Simulation summary

Task: estimate the PBEsol result for a neutral Mo antisite on the Si site (MoSi) in TiMoSi [Pnma, #62] (relative to the pure elements, supercell of 24 atoms).
Answer: defect formation enthalpy ΔH<sub>f</sub> 4.0 eV

Q: What does r2SCAN give for LiVSi<sub>2</sub>O<sub>6</sub> clinopyroxene [C2/c, #15] (remark: doubtful: the run may have ended in a false, metastable or unconverged electronic or spin state)?
A: The D(E) averaged from about 0.4 eV below to about 0.4 eV above E<sub>F</sub> is 0.275 states/eV per atom and the spin polarization P close to the Fermi level is 100 %.

Task: estimate the HSE06 result for the (010) surface plane of Ga<sub>3</sub>Al<sub>2</sub>As<sub>4</sub>Sb [Cm, #8] (film thickness 8.2 Å).
Answer: electron affinity 3.9 eV

Task: estimate the HSE12s result for a (0001) film of MoRu2 (about 13 Å thick).
Answer: calculated bandgap energy 0.0 eV

Q: What does LDA give for the (100) surface plane of barite (barium sulphate) (film thickness 4.4 Å) (remark: doubtful: it includes the strain energy of another functional's geometry)?
A: The specific surface energy is 0.5 J m⁻².

Q: What does r2SCAN give for a neutral Mo-on-Hf antisite in HfTiMoCu [P4mm] (32-atom cell, from the pure elements)?
A: The defect formation enthalpy ΔH<sub>f</sub> is 0.6 eV.

Task: estimate the HSE12s result for a neutral vacant B site (VB) in NaBH<sub>3</sub> [P-1, #2] (60 atoms/cell).
Answer: calculated largest spacing between adjacent energy levels near the Fermi level 4.012 eV, calculated energy gap between occupied and unoccupied states 1.301 eV, net spin magnetic moment per cell 1 μB and highest spin magnetic moment among all atomic sites 0.027 μB

Q: What does HSE06 give for the (100) surface of CdZn2SSe2 [I-4m2] (10.0 Å film)?
A: The calculated bandgap energy is 2.5 eV.

Task: estimate the TASK result for a neutral La antisite on the In site (LaIn) in CaLa<sub>2</sub>In [P4/mmm, #123] (32 atoms/cell).
Answer: D(E) averaged from about 0.4 eV below to about 0.4 eV above E<sub>F</sub> 0.896 states/eV per atom

Q: What does HSE12 give for the (11-20) surface plane of RbCaCO<sub>3</sub>F [P-6m2, #187] (film thickness 5.1 Å)?
A: The calculated bandgap energy is 5.8 eV.

Q: What does r2SCAN give for an As substitutional on N (AsN) (site 3 of 4) in Ga<sub>3</sub>N<sub>2</sub>P [Cm, #8] (1/12 substitution)?
A: The unit-cell parameter a is 12.84 Å, the cell length b is 3.451 Å, the c-axis lattice parameter is 8.162 Å, the average of the 4 shortest interatomic distances from the doping site is 2.329 Å and the relative change in mean atomic volume is 4.255 %.

Task: estimate the PBEsol result for a Ga substitutional on Si (GaSi) (site 2 of 2) in Hf<sub>3</sub>Si<sub>3</sub>N<sub>8</sub> [C2, #5] (1/6 substitution).
Answer: net spin magnetic moment per cell 0.999 μB and highest spin magnetic moment among all atomic sites 0.143 μB

Q: What does HISS give for a Te substitutional on Se (TeSe) in Y<sub>4</sub>CuSeS<sub>2</sub> [P2/m, #10] (1/4 substitution)?
A: The D(E) averaged from about 0.4 eV below to about 0.4 eV above E<sub>F</sub> is 0.425 states/eV per atom.

Task: estimate the HSE06 result for hexagonal moly disilicide.
Answer: calculated largest spacing between adjacent energy levels near the Fermi level 0.569 eV and calculated energy gap between occupied and unoccupied states 0.569 eV

Task: estimate the r2SCAN result for a neutral vacant Mg site (VMg) (site 1 of 4) in Ba<sub>3</sub>SrMg<sub>8</sub> [P3m1, #156] (36 atoms/cell).
Answer: avg. 1NN radial relaxation around the defect (+ outward, − inward) 0.071 Å and maximum host-atom displacement 0.085 Å

Q: What does HSE06 give for the (100) surface plane of Fe<sub>4</sub>ZnGa [C2/m, #12] (film thickness 3.5 Å) (remark: doubtful: it includes the strain energy of another functional's geometry)?
A: The specific surface energy is 2.1 J m⁻².